DFT results

NbCrPd14 [P4/mmm] by r2SCAN -> principal component of the electric field gradient at the niobium site -2.21 ×10²¹ V/m², EFG asymmetry parameter η at the Nb site 0.00, Nb quadrupolar coupling magnitude 17.1 MHz, highest nuclear quadrupole resonance frequency of niobium 2.84 MHz, principal component of the electric field gradient at the chromium site 1.97 ×10²¹ V/m², EFG asymmetry parameter η at the Cr site 0.00
ordered Au7Sb0.5As0.5 [Amm2] by r2SCAN -> Au–As nearest-neighbor distance 2.82 Å, nearest-neighbour spacing d(Au–Au) 2.88 Å, Au–Sb nearest-neighbor distance 2.90 Å
Cs2CoI4 [Pnma] by r2SCAN+U+rVV10 -> E(VB) − E(VB−1) in the spin channel of the valence-band maximum 0.00 eV
C10H22O4 [P2_1/c] by r2SCAN+rVV10 -> H–O nearest-neighbor distance 0.98 Å, C–H nearest-neighbor distance 1.09 Å
lead fluoroberyllate [I4_1/amd] by r2SCAN -> effective hole mass parallel to the ab plane 2.1 m₀, c-axis hole mass m_h,c 6.7 m₀
aluminum titanium nitride Al3TiN4 [Pm-3m] by r2SCAN -> formation energy -1.42 eV/atom
barium magnesium aluminum silicide Ba2MgAlSi2 [Ibam] by r2SCAN -> avg. spin mag. moment per Ba (own + induced) 0.33 Bohr magnetons
barium bismuth oxide Ba3Bi2O6 [P-1] by r2SCAN -> 2p orbital population per O atom (occupied states) 5.2, occupied O 2p band centre relative to the VBM -1.53 eV
Fe2Sr2OSe2F2 [I4/mmm] by r2SCAN shifted to the HSE06 gap -> n(E ⊥ c) at 589 nm 2.26, refractive index n in the crystallographic c direction at λ = 589 nm 2.06
Y-Rh-Pt-In compound Y3RhPt2In3 [P-62m] by r2SCAN -> modulus of rigidity 32.1 GPa, modulus of elasticity 87.5 GPa, Poisson ratio 0.36, density 9.48 g/cc, hydrostatic bulk modulus 107 GPa, universal anisotropy index A^U 0.83
NaLiNiPO4F [P2_1/c] by r2SCAN+U -> 300 K effective density of valence-band states N_V 1.5e+20 cm⁻³, E(VB) − E(VB−1) in the spin channel of the valence-band maximum 0.00 eV, splitting between the highest spin-up and highest spin-down valence states 0.29 eV
Ti-Co compound Ti2Co3 [I4/mmm] by r2SCAN -> unscreened free-electron (Drude) plasma energy 4.06 eV, minimum unscreened plasma energy over polarizations 3.46 eV, lowest plasmon energy ħω_pl 15.45 eV, solar-weighted absorptance of an optically thick sample 47 %, visible light transmission (VLT) through a 10 nm film 19 %, width of the hyperbolic region 0.00 eV